DFT results

Compound, Space group, System, Functional, Density of states within about 0.2 eV of the Fermi level [states/eV per atom]
intermetallic TaW2Mo(110) slab, P4mm, 9.0 Å slab, SG4, 0.701